Computed values

Task: estimate the r²SCAN result for ordered Ba2Sb0.75As0.25 (Amm2, no. 38).
Answer: mean distance from Sb to its 9 nearest neighbours 3.692 Å

Q: What does r²SCAN give for Ti2Zr2BiSb (Cmcm, no. 63)?
A: The mean distance from Sb to its 9 nearest neighbours is 2.969 Å.